Simulation summary

| Crystal | Case | Method | Remark | Energy of the highest point on the proposed path relative to the gas-phase reactant [eV] |
|---|---|---|---|---|
| the reaction O2* → 2 O* on Ru(0001) precovered with 1.9 (EtCp) per nm² | 1.59 nm² cell | r2SCAN+rVV10//rev-vdW-DF2 | the same calculation in rev-vdW-DF2 missed its lab check on clean surfaces' barriers; any barrier to entering the layer is left out; no saddle, as the path falls straight to the products | -2.52 |